Simulation summary

The reaction InCl3(DME)* + 3 H* (on O) → In vacancy holding 3 H + InCl3(DME)(g) (DME = 1,2-dimethoxyethane) at a top In atom (originally bonded to 5 O) on clean In$_{2}$O$_{3}$(111) slab with the bixbyite structure (lateral cell area of 1.78 nm²) was studied in HSE06-D3(BJ)//r²SCAN+rVV10 (remark: not checked against measurements; a state may be metastable; the last uptake includes an O atom's return to its site), where its energy change on desorption of the etch product equals 3.13 eV.
Within HSE06-D3(BJ)//r²SCAN+rVV10, the reaction InCl3* → In vacancy + InCl3(g) at a top In atom (originally bonded to 6 F) on InF$_{3}$ surface with (01$\bar{1}$2) orientation (lateral cell area of 1.17 nm²) (remark: not checked against measurements; a state may be metastable) is found to have an energy change on desorption of the etch product of 3.33 eV.
The reaction La(NMe2)* + 2 F* → La vacancy + LaF2(NMe2)(g) at a top La atom (originally bonded to 9 F) on LaF$_{3}$ surface with (0001) orientation (lateral cell area of 1.33 nm²) was studied in RPBE//r²SCAN+rVV10 (remark: not checked against measurements), where its energy change on desorption of the etch product equals 2.33 eV.
The reaction Cd(CH3)2* → Cd vacancy + Cd(CH3)2(g) at a top Cd atom (originally bonded to 7 F) on CdF$_{2}$ surface with (111) orientation (lateral cell area of 1.50 nm²) was studied in r²SCAN+rVV10 (remark: not checked against measurements; a state may be metastable), where its energy change on desorption of the etch product equals 1.16 eV.
Within HSE06-D3(BJ)//r²SCAN+rVV10, the reaction TiCl* + 3 F* → Ti vacancy + TiF3Cl(g) at a top Ti atom (originally bonded to 4 O and 2 F) on anatase TiO$_{2}$(101) fluorinated to 10.3 F per nm² (lateral cell area of 1.16 nm²) (remark: not checked against measurements) is found to have an energy change on desorption of the etch product of 3.72 eV.
The reaction MgCl2(TMEDA)* + 2 H* (on O) → Mg vacancy holding 2 H + MgCl2(TMEDA)(g) (TMEDA = tetramethylethylenediamine) at a top Mg atom (originally bonded to 5 O) on clean MgO(100) (lateral cell area of 1.41 nm²) was studied in ωB97M-V//r²SCAN+rVV10 (remark: not checked against measurements; a state may be metastable), where its energy change on desorption of the etch product equals 2.12 eV.
The reaction Ni(OH)* + Cl* → Ni vacancy + NiCl(OH)(g) at a top Ni atom (originally bonded to 5 Cl) on NiCl$_{2}$ surface with (10$\bar{1}$4) orientation (lateral cell area of 1.44 nm²) was studied in HSE06-D3(BJ)//r²SCAN+rVV10 (remark: not checked against measurements), where its energy change on desorption of the etch product equals 3.74 eV.
Within ωB97M-V//r²SCAN+rVV10, the reaction Al(NMe2)2* + F* → Al vacancy + AlF(NMe2)2(g) at a top Al atom (originally bonded to 5 F) on 5-fold site of α-AlF$_{3}$(01$\bar{1}$2) (lateral cell area of 1.92 nm²) (remark: not checked against measurements; a state may be metastable) is found to have an energy change on desorption of the etch product of 4.61 eV.